Computed values

Crystal  Space group  System  Theory  Result
Ba<sub>2</sub>Cu<sub>3</sub>O<sub>5</sub>  Cmmm  neutral vacant copper site (site 2 of 2), 50-atom cell  DFT (r2SCAN)  avg. 1NN radial relaxation around the defect (+ outward, − inward) 0.211 Å; largest displacement magnitude among host-lattice atoms 0.261 Å
LaPtAuSi<sub>2</sub>(100) surface  P4/nmm  8.6 Å film  DFT (r2SCAN)  average distance from each atom to its closest neighbor 2.605 Å; extent of the slab's atomic coordinates along the surface normal 6.640 Å; minimum distance between any two atoms 2.389 Å
MnFe<sub>4</sub>  R-3m  -  DFT-PBEsol  electronic DOS in a window of about ±0.4 eV centered on the Fermi energy 1.132 states/eV per atom; spin polarisation in the vicinity of the Fermi level 42.10 %; largest local spin magnetic moment μ<sub>spin</sub> 2.066 μB
Ga<sub>3</sub>AlPSb<sub>3</sub>(11-20) surface  P3m1  4.2 Å film  DFT (r2SCAN)  computed minimum vertical band gap 1.753 eV